First-principles data

Task: estimate the r2SCAN meta-GGA result for orthorhombic Y5AsS4 in Immm, orthorhombic.
Answer: Drude plasma frequency 5.60 eV, root-mean-square Fermi velocity 7.98 ×10⁵ m/s, λ × ρ0 13.1 ×10⁻¹⁶ Ω m², smallest principal plasma frequency 5.05 eV, Drude plasma energy (maximum over directions) 6.16 eV and figure of merit ρλ along the optimal transport axis 11.2 ×10⁻¹⁶ Ω m²

Task: estimate the r2SCAN meta-GGA result for monoclinic Ca2YZrAs4 in P2/m, monoclinic.
Answer: Drude plasma frequency 2.90 eV, root-mean-square Fermi velocity 4.93 ×10⁵ m/s, λ × ρ0 30.9 ×10⁻¹⁶ Ω m², smallest principal plasma frequency 2.33 eV, Drude plasma energy (maximum over directions) 3.17 eV and figure of merit ρλ along the optimal transport axis 26.1 ×10⁻¹⁶ Ω m²

Q: What does r2SCAN+U give for tetragonal Sr4Fe3RuO12 in P4/mmm, tetragonal?
A: The Drude plasma frequency is 0.75 eV, the root-mean-square Fermi velocity is 2.11 ×10⁵ m/s, the λ × ρ0 is 203 ×10⁻¹⁶ Ω m², the smallest principal plasma frequency is 0.71 eV, the Drude plasma energy (maximum over directions) is 0.82 eV and the figure of merit ρλ along the optimal transport axis is 192 ×10⁻¹⁶ Ω m².

Q: What does r2SCAN meta-GGA give for orthorhombic SrCaPd2Ga4 in Amm2, orthorhombic?
A: The Drude plasma frequency is 4.77 eV, the root-mean-square Fermi velocity is 6.29 ×10⁵ m/s, the λ × ρ0 is 14.8 ×10⁻¹⁶ Ω m², the smallest principal plasma frequency is 4.16 eV, the Drude plasma energy (maximum over directions) is 5.11 eV and the figure of merit ρλ along the optimal transport axis is 13.1 ×10⁻¹⁶ Ω m².

Q: What does r2SCAN meta-GGA give for Ti4AlC3 in P63/mmc?
A: The Drude plasma frequency is 3.02 eV, the root-mean-square Fermi velocity is 4.35 ×10⁵ m/s, the λ × ρ0 is 23.8 ×10⁻¹⁶ Ω m², the smallest principal plasma frequency is 1.74 eV, the Drude plasma energy (maximum over directions) is 3.49 eV and the figure of merit ρλ along the optimal transport axis is 18.0 ×10⁻¹⁶ Ω m².

Q: What does r2SCAN meta-GGA give for TiNb7 in I4/mmm?
A: The Drude plasma frequency is 6.34 eV, the root-mean-square Fermi velocity is 4.22 ×10⁵ m/s, the λ × ρ0 is 5.50 ×10⁻¹⁶ Ω m², the smallest principal plasma frequency is 5.67 eV, the Drude plasma energy (maximum over directions) is 6.65 eV and the figure of merit ρλ along the optimal transport axis is 4.98 ×10⁻¹⁶ Ω m².

Q: What does r2SCAN meta-GGA give for orthorhombic La2CuSi in Amm2, orthorhombic?
A: The Drude plasma frequency is 2.28 eV, the root-mean-square Fermi velocity is 2.80 ×10⁵ m/s, the λ × ρ0 is 29.5 ×10⁻¹⁶ Ω m², the smallest principal plasma frequency is 2.13 eV, the Drude plasma energy (maximum over directions) is 2.46 eV and the figure of merit ρλ along the optimal transport axis is 25.0 ×10⁻¹⁶ Ω m².

Task: estimate the r2SCAN+rVV10 result for monoclinic AsP in P2_1/m, monoclinic.
Answer: Drude plasma frequency 0.74 eV, root-mean-square Fermi velocity 2.88 ×10⁵ m/s, λ × ρ0 277 ×10⁻¹⁶ Ω m², smallest principal plasma frequency 0.68 eV, Drude plasma energy (maximum over directions) 0.83 eV and figure of merit ρλ along the optimal transport axis 214 ×10⁻¹⁶ Ω m²

Task: estimate the r2SCAN meta-GGA result for tetragonal La2Pt4Ga3Bi in P-4m2, tetragonal.
Answer: Drude plasma frequency 4.35 eV, root-mean-square Fermi velocity 5.47 ×10⁵ m/s, λ × ρ0 14.8 ×10⁻¹⁶ Ω m², smallest principal plasma frequency 2.23 eV, Drude plasma energy (maximum over directions) 5.08 eV and figure of merit ρλ along the optimal transport axis 10.8 ×10⁻¹⁶ Ω m²

Q: What does r2SCAN meta-GGA give for Au4Al2Sn in R-3m?
A: The Drude plasma frequency is 5.88 eV, the root-mean-square Fermi velocity is 10.0 ×10⁵ m/s, the λ × ρ0 is 14.7 ×10⁻¹⁶ Ω m², the smallest principal plasma frequency is 4.25 eV, the Drude plasma energy (maximum over directions) is 6.55 eV and the figure of merit ρλ along the optimal transport axis is 12.0 ×10⁻¹⁶ Ω m².

Task: estimate the r2SCAN meta-GGA result for monoclinic Ca8Ag2Au in C2/m, monoclinic.
Answer: Drude plasma frequency 2.83 eV, root-mean-square Fermi velocity 3.90 ×10⁵ m/s, λ × ρ0 25.7 ×10⁻¹⁶ Ω m², smallest principal plasma frequency 2.60 eV, Drude plasma energy (maximum over directions) 3.16 eV and figure of merit ρλ along the optimal transport axis 21.5 ×10⁻¹⁶ Ω m²

Q: What does r2SCAN meta-GGA give for cubic MgTaNi4 in F-43m, cubic?
A: The Drude plasma frequency is 3.18 eV, the root-mean-square Fermi velocity is 2.23 ×10⁵ m/s and the λ × ρ0 is 12.3 ×10⁻¹⁶ Ω m².

Task: estimate the r2SCAN meta-GGA result for orthorhombic Sc2Mg in Cmcm, orthorhombic.
Answer: Drude plasma frequency 2.72 eV, root-mean-square Fermi velocity 2.81 ×10⁵ m/s, λ × ρ0 20.1 ×10⁻¹⁶ Ω m², smallest principal plasma frequency 1.80 eV, Drude plasma energy (maximum over directions) 3.18 eV and figure of merit ρλ along the optimal transport axis 14.3 ×10⁻¹⁶ Ω m²

Task: estimate the r2SCAN meta-GGA result for tetragonal TiTaRh2 in P4/mmm, tetragonal.
Answer: Drude plasma frequency 4.46 eV, root-mean-square Fermi velocity 5.37 ×10⁵ m/s, λ × ρ0 15.1 ×10⁻¹⁶ Ω m², smallest principal plasma frequency 2.89 eV, Drude plasma energy (maximum over directions) 5.07 eV and figure of merit ρλ along the optimal transport axis 12.3 ×10⁻¹⁶ Ω m²

Q: What does r2SCAN meta-GGA give for tetragonal Pt2MnGa in I4/mmm, tetragonal?
A: The Drude plasma frequency is 6.06 eV, the root-mean-square Fermi velocity is 8.63 ×10⁵ m/s, the λ × ρ0 is 12.5 ×10⁻¹⁶ Ω m², the smallest principal plasma frequency is 4.68 eV, the Drude plasma energy (maximum over directions) is 8.14 eV and the figure of merit ρλ along the optimal transport axis is 6.59 ×10⁻¹⁶ Ω m².

Q: What does r2SCAN meta-GGA give for tetragonal LaPdAlSi2 in I-4m2, tetragonal?
A: The Drude plasma frequency is 2.56 eV, the root-mean-square Fermi velocity is 4.29 ×10⁵ m/s, the λ × ρ0 is 35.2 ×10⁻¹⁶ Ω m², the smallest principal plasma frequency is 2.34 eV, the Drude plasma energy (maximum over directions) is 2.66 eV and the figure of merit ρλ along the optimal transport axis is 33.6 ×10⁻¹⁶ Ω m².

Q: What does r2SCAN meta-GGA give for La3Al4Si6 in P-3m1?
A: The Drude plasma frequency is 3.75 eV, the root-mean-square Fermi velocity is 6.03 ×10⁵ m/s, the λ × ρ0 is 22.7 ×10⁻¹⁶ Ω m², the smallest principal plasma frequency is 1.10 eV, the Drude plasma energy (maximum over directions) is 4.52 eV and the figure of merit ρλ along the optimal transport axis is 15.8 ×10⁻¹⁶ Ω m².

Q: What does r2SCAN meta-GGA give for tetragonal PrPdIn2 in I4mm, tetragonal?
A: The Drude plasma frequency is 1.29 eV, the root-mean-square Fermi velocity is 1.87 ×10⁵ m/s, the λ × ρ0 is 60.1 ×10⁻¹⁶ Ω m², the smallest principal plasma frequency is 1.21 eV, the Drude plasma energy (maximum over directions) is 1.45 eV and the figure of merit ρλ along the optimal transport axis is 50.5 ×10⁻¹⁶ Ω m².

Q: What does r2SCAN meta-GGA give for hexagonal Ta4Zn3 in P6/mmm, hexagonal?
A: The Drude plasma frequency is 4.07 eV, the root-mean-square Fermi velocity is 5.22 ×10⁵ m/s, the λ × ρ0 is 17.0 ×10⁻¹⁶ Ω m², the smallest principal plasma frequency is 3.44 eV, the Drude plasma energy (maximum over directions) is 5.09 eV and the figure of merit ρλ along the optimal transport axis is 12.2 ×10⁻¹⁶ Ω m².

Q: What does r2SCAN meta-GGA give for tetragonal ZrMo3 in P4/mmm, tetragonal?
A: The Drude plasma frequency is 7.36 eV, the root-mean-square Fermi velocity is 7.01 ×10⁵ m/s, the λ × ρ0 is 6.95 ×10⁻¹⁶ Ω m², the smallest principal plasma frequency is 6.98 eV, the Drude plasma energy (maximum over directions) is 7.54 eV and the figure of merit ρλ along the optimal transport axis is 6.54 ×10⁻¹⁶ Ω m².

Task: estimate the r2SCAN meta-GGA result for triclinic Au6GaGe in P-1, triclinic.
Answer: Drude plasma frequency 6.06 eV, root-mean-square Fermi velocity 9.01 ×10⁵ m/s, λ × ρ0 12.8 ×10⁻¹⁶ Ω m², smallest principal plasma frequency 5.33 eV, Drude plasma energy (maximum over directions) 6.59 eV and figure of merit ρλ along the optimal transport axis 10.9 ×10⁻¹⁶ Ω m²

Q: What does r2SCAN meta-GGA give for rhombohedral Ni2CuAuZn4 in R-3m, rhombohedral?
A: The Drude plasma frequency is 6.61 eV, the root-mean-square Fermi velocity is 7.56 ×10⁵ m/s, the λ × ρ0 is 8.92 ×10⁻¹⁶ Ω m², the smallest principal plasma frequency is 5.92 eV, the Drude plasma energy (maximum over directions) is 6.92 eV and the figure of merit ρλ along the optimal transport axis is 8.29 ×10⁻¹⁶ Ω m².

Task: estimate the r2SCAN meta-GGA result for tetragonal LaNiRhSnAs in P4/nmm, tetragonal.
Answer: Drude plasma frequency 4.41 eV, root-mean-square Fermi velocity 5.00 ×10⁵ m/s, λ × ρ0 13.7 ×10⁻¹⁶ Ω m², smallest principal plasma frequency 3.76 eV, Drude plasma energy (maximum over directions) 4.70 eV and figure of merit ρλ along the optimal transport axis 12.4 ×10⁻¹⁶ Ω m²

Q: What does r2SCAN meta-GGA give for tetragonal ZrTiNi2Cu2Al2 in P-4m2, tetragonal?
A: The Drude plasma frequency is 3.35 eV, the root-mean-square Fermi velocity is 3.64 ×10⁵ m/s, the λ × ρ0 is 17.0 ×10⁻¹⁶ Ω m², the smallest principal plasma frequency is 3.29 eV, the Drude plasma energy (maximum over directions) is 3.39 eV and the figure of merit ρλ along the optimal transport axis is 16.9 ×10⁻¹⁶ Ω m².

Task: estimate the r2SCAN meta-GGA result for orthorhombic magnesium germanide in Pnma, orthorhombic.
Answer: Drude plasma frequency 2.13 eV, root-mean-square Fermi velocity 5.39 ×10⁵ m/s, λ × ρ0 63.5 ×10⁻¹⁶ Ω m², smallest principal plasma frequency 1.78 eV, Drude plasma energy (maximum over directions) 2.37 eV and figure of merit ρλ along the optimal transport axis 53.0 ×10⁻¹⁶ Ω m²

Task: estimate the r2SCAN meta-GGA result for rhombohedral MgHf2C in R-3m, rhombohedral.
Answer: Drude plasma frequency 3.59 eV, root-mean-square Fermi velocity 4.15 ×10⁵ m/s, λ × ρ0 18.0 ×10⁻¹⁶ Ω m², smallest principal plasma frequency 2.63 eV, Drude plasma energy (maximum over directions) 3.98 eV and figure of merit ρλ along the optimal transport axis 14.9 ×10⁻¹⁶ Ω m²

Task: estimate the r2SCAN meta-GGA result for Sc6Pd5Pt in Immm.
Answer: Drude plasma frequency 5.64 eV, root-mean-square Fermi velocity 6.09 ×10⁵ m/s, λ × ρ0 9.84 ×10⁻¹⁶ Ω m², smallest principal plasma frequency 5.27 eV, Drude plasma energy (maximum over directions) 5.96 eV and figure of merit ρλ along the optimal transport axis 8.98 ×10⁻¹⁶ Ω m²

Task: estimate the r2SCAN meta-GGA result for ZrCuZn2 in Cmcm.
Answer: Drude plasma frequency 4.04 eV, root-mean-square Fermi velocity 4.42 ×10⁵ m/s, λ × ρ0 14.1 ×10⁻¹⁶ Ω m², smallest principal plasma frequency 3.47 eV, Drude plasma energy (maximum over directions) 4.41 eV and figure of merit ρλ along the optimal transport axis 12.2 ×10⁻¹⁶ Ω m²

Q: What does r2SCAN meta-GGA give for orthorhombic Ba3Cu6Ga5 in Immm, orthorhombic?
A: The Drude plasma frequency is 3.43 eV, the root-mean-square Fermi velocity is 4.00 ×10⁵ m/s, the λ × ρ0 is 19.5 ×10⁻¹⁶ Ω m², the smallest principal plasma frequency is 2.43 eV, the Drude plasma energy (maximum over directions) is 4.46 eV and the figure of merit ρλ along the optimal transport axis is 12.2 ×10⁻¹⁶ Ω m².

Task: estimate the r2SCAN meta-GGA result for orthorhombic Pd5Sn2 in Cccm, orthorhombic.
Answer: Drude plasma frequency 3.84 eV, root-mean-square Fermi velocity 5.03 ×10⁵ m/s, λ × ρ0 17.9 ×10⁻¹⁶ Ω m², smallest principal plasma frequency 3.42 eV, Drude plasma energy (maximum over directions) 4.40 eV and figure of merit ρλ along the optimal transport axis 14.2 ×10⁻¹⁶ Ω m²

Q: What does r2SCAN meta-GGA give for Sr2Pt4GaGe3 in P-4m2?
A: The Drude plasma frequency is 4.56 eV, the root-mean-square Fermi velocity is 5.62 ×10⁵ m/s, the λ × ρ0 is 13.8 ×10⁻¹⁶ Ω m², the smallest principal plasma frequency is 3.12 eV, the Drude plasma energy (maximum over directions) is 5.13 eV and the figure of merit ρλ along the optimal transport axis is 10.7 ×10⁻¹⁶ Ω m².

Q: What does r2SCAN meta-GGA give for rhombohedral YbNi3 in R-3m, rhombohedral?
A: The Drude plasma frequency is 2.68 eV, the root-mean-square Fermi velocity is 1.40 ×10⁵ m/s, the λ × ρ0 is 14.8 ×10⁻¹⁶ Ω m², the smallest principal plasma frequency is 2.28 eV, the Drude plasma energy (maximum over directions) is 2.85 eV and the figure of merit ρλ along the optimal transport axis is 13.8 ×10⁻¹⁶ Ω m².